crystal, theory, remark, result
cubic RbCaF₃(100) covered by orthorhombic LaRh(010), r²SCAN+rVV10, this method failed a lab check: work of separation, work of separation 0.690 J/m²
tetragonal Ba₂OTe(001) covered by hexagonal Ta₂GaC(0001), r²SCAN+rVV10, -, shortest distance across 2.88 Å; interface dipole 3.09 eV
P63/mmc Re(0001) on P63/mmc GaSe(0001), r²SCAN+rVV10, this method failed a lab check: work of separation, work of separation 1.09 J/m²
monolayer WSe2 on W(100), r²SCAN+rVV10 with HSE06 band edges, "this method failed a lab check: a barrier's change between two contacts, against spectra", electron barrier 0.691 eV; hole barrier 1.06 eV
tetragonal BaO₂(110) covered by hexagonal C(0001), r²SCAN+rVV10, this method failed a lab check: work of separation, work of separation 0.428 J/m²
"cubic InP(100) with an orthorhombic Sb₂Se₃(100) overlayer, fit 2", r²SCAN+rVV10 with HSE06 band edges, -, valence offset (film less substrate) -0.347 eV; conduction offset (film less substrate) -0.388 eV
monoclinic As₂Se₃(010) covered by cubic LiI(100), r²SCAN+rVV10, -, work of separation 0.263 J/m²; shortest distance across 3.05 Å; interface dipole -0.00852 eV
"orthorhombic LiC(101) covered by tetragonal ZnP₂(001), fit 2", r²SCAN+rVV10, -, work of separation 0.629 J/m²; shortest distance across 2.01 Å; interface dipole 1.51 eV